Simulation summary

Q: What does r²SCAN+rVV10 give for TlCsTe2 in I-4m2, #119?
A: The shear modulus is 11 GPa and the E-modulus is 29 GPa.

Q: What does DFT-r2SCAN give for OsReThP2 in I-4m2, #119?
A: The formation enthalpy is -0.78 eV per atom.